First-principles data

With GAM, we obtain for Cs2SiH6 (space group Fm-3m) (+2% uniaxial strain along [001], other dimensions held) an electron band mass of 0.46 m0. Calculations on CClN (space group R3m) with r2SCAN+D3(BJ) yield an electron band mass of 1.04 m0. Calculations on LaSO (space group Cmce) (biaxial ε∥ = -3.6%, (010) plane) with DFT (PBEsol) yield an electron band mass of 0.65 m0. Calculations on PbSnBeMgP4 (space group Aem2) with DFT (PBEsol) (remark: doubtful: the gap is so narrow that the bands may be inverted) yield an electron band mass of 0.19 m0. Calculations on Sc4In3N7 (space group I4/mmm) (at 3 GPa) with DFT (PBEsol) yield an electron band mass of 0.28 m0. With DFT (PBEsol), we obtain for NaLi3Nb4O12 (space group Im-3m) (remark: doubtful) an electron band mass of 0.38 m0. Calculations on C10H6O2 (space group P-1) with r2SCAN+D3(BJ) yield an electron band mass of 2.19 m0. With EV93, we obtain for Sn2NaYS4 (space group P2/m) (remark: doubtful) an electron band mass of 0.47 m0. With MGGAC, we obtain for Hf2SnSSe5 (space group P3m1) (+2% biaxial strain in the (0001) plane) an electron band mass of 0.50 m0. Calculations on SnAsSe (space group Pnna) (in the unit cell of GeAsSe) with r2SCAN+rVV10 (remark: doubtful) yield an electron band mass of 0.33 m0. Calculations on Al6BAs7 (space group R3m) with r2SCAN meta-GGA yield an electron band mass of 0.12 m0. With rev-vdW-DF2, we obtain for germanium(II) iodide (space group P6_3mc) (in the unit cell of GeAt2) an electron band mass of 0.30 m0.